Simulation summary

| crystal | case | theory | remark | log10 of the first-order rate constant for reaction of the adsorbed species, in s⁻¹, at 250 °C |
|---|---|---|---|---|
| amorphous Al2O3 with 7.2 OH/nm² | reaction Mo(CO)6 → Mo(CO)5* + CO at a full inhibitor layer of ethanethiol (bound by EtSH + OH* → C2H5S* + H2O; 4.5 per nm²), 1.11 nm² periodic slab, gas held at 10 Pa | transition-state theory on HSE06-D3(BJ)//r2SCAN+rVV10 | not checked against measurements; from a constrained structure, not a true saddle; one patch of a glass that a learned potential made; the slab has a lower form; with estimated vibrations | -14.4 |
| NH2/NH-terminated amorphous Si3N4 (4.3 NH2/nm², 4.3 NH/nm²) | reaction Ru(chd)(CO)3 → RuC9H8O3(NH2)* (in which the surface's Si-N bond parts, with what it took from the surface in brackets; Ru(chd)(CO)3 = tricarbonyl(1,3-cyclohexadiene)ruthenium) at a full inhibitor layer of acetylacetone (enol) (bound by Hacac + NH2* → C5H7O2* + NH3; 3.4 per nm²), 1.16 nm² periodic slab, gas held at 10 Pa | transition-state theory on ωB97M-V//r2SCAN+rVV10 | not checked against measurements; from a constrained structure, not a true saddle; its edge-sharing tetrahedra may be unusually reactive; one patch of a glass that a learned potential made; the slab has a lower form; with estimated vibrations | -32.2 |
| bare W(110) | reaction AlMe3 → C3H8Al* + H* (by C-H scission; AlMe3 = trimethylaluminium) at a full inhibitor layer of bis(dimethylamino)dimethylsilane (bound by SiMe2(NMe2)2 → SiC4H12N* + C2H6N*; 1.3 per nm²), 1.48 nm² cell, gas at 10 Pa | transition-state theory on rev-vdW-DF2//r2SCAN+rVV10 | not checked against measurements; a higher saddle may lie on the way; from a constrained structure, not a true saddle; the top may be a constrained point on the way into the layer; with estimated vibrations | 5.3 |
| pristine Ru(0001) | reaction Ru(tmm)(CO)3 → C7H5O3Ru* + H* (by C-H scission; Ru(tmm)(CO)3 = tricarbonyl(trimethylenemethane)ruthenium) at a full inhibitor layer of butylphosphonic acid (bound by BuPO3H2 → PC4H10O3* + ½ H2; 5.7 per nm²), 1.57 nm² periodic slab, gas held at 10 Pa | transition-state theory on rev-vdW-DF2//r2SCAN+rVV10 | not checked against measurements; a surface atom is drawn up, over an unknown barrier; from a constrained structure, not a true saddle; its electronic state is in doubt; the reference layer relaxed to a lower form; with estimated vibrations | -67.3 |
| amorphous SiO2 with 4.1 OH/nm² | reaction O-H* + Ru(cymene)(chd) → O-Ru(chd)(cymene·H)* (Ru(cymene)(chd) = (1,3-cyclohexadiene)(p-cymene)ruthenium) at a full inhibitor layer of (dimethylamino)trimethylsilane (bound by SiMe3(NMe2) + H* → SiC3H9* + C2H7N; 2.8 per nm²), less one molecule per cell,, 1.45 nm² periodic slab, gas held at 10 Pa | transition-state theory on HSE06-D3(BJ)//r2SCAN+rVV10 | not checked against measurements; one patch of a glass that a learned potential made; the slab has a lower form; with estimated vibrations | -12.7 |
| amorphous HfO2 with 6.7 OH/nm² | reaction O-[C4H12NSi]* + Hf(OtBu)4 → O-Hf(OtBu)3* + [C4H12NSi]OtBu (Hf(OtBu)4 = tetrakis(tert-butoxo)hafnium) at a full inhibitor layer of bis(dimethylamino)dimethylsilane (bound by SiMe2(NMe2)2 + H* → SiC4H12N* + C2H7N; 1.7 per nm²), 1.19 nm² periodic slab, gas held at 10 Pa | transition-state theory on rev-vdW-DF2//r2SCAN+rVV10 | not checked against measurements; crowded by its periodic images; from a constrained structure, not a true saddle; one patch of a glass that a learned potential made; with estimated vibrations | -12.1 |